Simulation summary

Task: estimate the r2SCAN+U result for Mn13Cu11O32 [R3] (temperature: 300, grain: 50) (remark: without scattering by spins).
Answer: lattice thermal conductivity in its best direction at 300 K by the Boltzmann equation in r2SCAN+U 2.65 W/(m K), mean lattice thermal conductivity with one isotope of each element at 300 K by the Boltzmann equation in r2SCAN+U 2.63 W/(m K), lattice thermal conductivity along a at 300 K by the Boltzmann equation in r2SCAN+U 2.61 W/(m K), lattice thermal conductivity along b at 300 K by the Boltzmann equation in r2SCAN+U 2.61 W/(m K) and lattice thermal conductivity along c at 300 K by the Boltzmann equation in r2SCAN+U 2.65 W/(m K)

Q: What does r2SCAN+U give for VGa2O4 [P4_122] (temperature: 300) (remark: without scattering by spins)?
A: The lattice thermal conductivity in its best direction at 300 K by the Boltzmann equation in r2SCAN+U is 27.14 W/(m K), the mean lattice thermal conductivity with one isotope of each element at 300 K by the Boltzmann equation in r2SCAN+U is 26.93 W/(m K), the lattice thermal conductivity along a at 300 K by the Boltzmann equation in r2SCAN+U is 26.47 W/(m K), the lattice thermal conductivity along b at 300 K by the Boltzmann equation in r2SCAN+U is 26.47 W/(m K) and the lattice thermal conductivity along c at 300 K by the Boltzmann equation in r2SCAN+U is 27.14 W/(m K).

Task: estimate the r2SCAN+U result for NiAsO3 [P2_1/c] (temperature: 300) (remark: without scattering by spins).
Answer: lattice thermal conductivity in its best direction at 300 K by the Boltzmann equation in r2SCAN+U 1.35 W/(m K), mean lattice thermal conductivity with one isotope of each element at 300 K by the Boltzmann equation in r2SCAN+U 1.11 W/(m K), lattice thermal conductivity along a at 300 K by the Boltzmann equation in r2SCAN+U 1.16 W/(m K), lattice thermal conductivity along b at 300 K by the Boltzmann equation in r2SCAN+U 0.84 W/(m K) and lattice thermal conductivity along c at 300 K by the Boltzmann equation in r2SCAN+U 1.35 W/(m K)

Q: What does r2SCAN+U give for low-temperature tetragonal CoLa2O4 (temperature: 300) (remark: without scattering by spins)?
A: The lattice thermal conductivity in its best direction at 300 K by the Boltzmann equation in r2SCAN+U is 2.52 W/(m K), the mean lattice thermal conductivity with one isotope of each element at 300 K by the Boltzmann equation in r2SCAN+U is 2.52 W/(m K), the lattice thermal conductivity along a at 300 K by the Boltzmann equation in r2SCAN+U is 2.51 W/(m K), the lattice thermal conductivity along b at 300 K by the Boltzmann equation in r2SCAN+U is 2.51 W/(m K) and the lattice thermal conductivity along c at 300 K by the Boltzmann equation in r2SCAN+U is 2.52 W/(m K).